Calculated properties

r2SCAN run on La3BiO4Se3 (Amm2, no. 38) finished: calculated least direct gap = 1.73 eV
r2SCAN+rVV10 run on CsLiCN2 (P4/nmm, no. 129) finished: calculated least direct gap = 3.62 eV
HSE06 run on TiSi6(BH4)4F24 (I222, no. 23) finished: calculated least direct gap = 4.79 eV
HSE06 run on BeZnSi2As4 (Pc, no. 7) finished: calculated least direct gap = 1.88 eV, calculated band gap with spin-orbit coupling = 1.56 eV, density = 4.41 g/cm³, energy above competing phases = 18 meV/atom
HSE06 run on Mg3ZnBeTe5 (P21) finished: calculated least direct gap = 3.25 eV
HSE06 run on Cs2TaVN4 (I-4, no. 82) finished: calculated least direct gap = 2.10 eV, calculated band gap with spin-orbit coupling = 2.06 eV
HSE06 run on VB2O4 (C2/c, no. 15) finished: calculated least direct gap = 4.90 eV, density = 4.07 g/cm³, energy above competing phases = -9 meV/atom
HSE06 run on Mg2Ti3Se8 (P2_13, no. 198) finished: calculated least direct gap = 1.18 eV
HSE06 run on Sr6Zr3O10S2 (P2_1/c, no. 14) finished: calculated least direct gap = 3.90 eV
HSE06 run on NdTaO4 (P2_1/c, no. 14) (remark: 4f levels left out) finished: calculated least direct gap = 6.30 eV
HSE06 run on TlAg3MgTiO6 (P-6c2, no. 188) finished: calculated least direct gap = 2.37 eV, calculated band gap with spin-orbit coupling = 2.32 eV, density = 7.06 g/cm³, energy above competing phases = 35 meV/atom
HSE06 run on VS (Cmcm, no. 63) finished: calculated least direct gap = 2.47 eV
HSE06 run on InAlWO6 (P321) finished: calculated least direct gap = 4.20 eV
HSE06 run on InSn2Se2Br (P2_1/m, no. 11) finished: calculated least direct gap = 1.05 eV
r2SCAN+U run on VSi2O6 (P-1, no. 2) finished: calculated least direct gap = 1.25 eV
r2SCAN run on Sc2O2Se (Pnma, no. 62) finished: calculated least direct gap = 2.92 eV, calculated band gap with spin-orbit coupling = 2.38 eV
HSE06 run on AgCu2VTe4 (P-42m, no. 111) finished: calculated least direct gap = 1.31 eV, calculated band gap with spin-orbit coupling = 1.06 eV
HSE06 run on Sn2WO5 (P2_1/c, no. 14) finished: calculated least direct gap = 2.90 eV, calculated band gap with spin-orbit coupling = 2.84 eV
r2SCAN run on SrAgScTeO6 (P21) finished: calculated least direct gap = 3.09 eV
rev-vdW-DF2 run on TeS2 (Pbca, no. 61) finished: calculated least direct gap = 1.24 eV
HSE06 run on rutile GeO2 (P4_2/mnm, no. 136) finished: calculated least direct gap = 3.82 eV, calculated band gap with spin-orbit coupling = 3.82 eV, density = 6.25 g/cm³, energy above competing phases = -457 meV/atom [expt.: band gap = 4.68 eV (rutile), density = 6.3 g/cm³ (tetragonal)]
HSE06 run on CdF2·H2O (P21) finished: calculated least direct gap = 5.66 eV, calculated band gap with spin-orbit coupling = 5.65 eV
HSE06 run on CuReO4 (Cmcm) finished: calculated least direct gap = 2.83 eV, density = 4.75 g/cm³, energy above competing phases = 20 meV/atom [expt.: CuReO4 (phase not stated): density = 5.7 g/cm³]
HSE06 run on CdTeI6 (R-3, no. 148) finished: calculated least direct gap = 2.01 eV, calculated band gap with spin-orbit coupling = 1.60 eV
HSE06 run on CaTa2O4 (Pbcm) finished: calculated least direct gap = 2.49 eV, calculated band gap with spin-orbit coupling = 2.10 eV, density = 8.87 g/cm³, energy above competing phases = 25 meV/atom
HSE06 run on Na2MgCl4 (Imma, no. 74) finished: calculated least direct gap = 6.28 eV
r2SCAN+U run on Mg2VF6 (P42/mnm) finished: calculated least direct gap = 2.87 eV
r2SCAN run on TlInCl2 (P2_13, no. 198) finished: calculated least direct gap = 2.03 eV
r2SCAN+rVV10 run on SrCaHf2O6 (R3, no. 146) finished: calculated least direct gap = 5.01 eV
HSE06 run on Cu2SiSe3 (Cc) finished: calculated least direct gap = 1.40 eV
r2SCAN+rVV10 run on TiSn2O6 (Pbcn) finished: calculated least direct gap = 3.28 eV
HSE06 run on ZnAl2SnAs4 (I-4, no. 82) finished: calculated least direct gap = 1.55 eV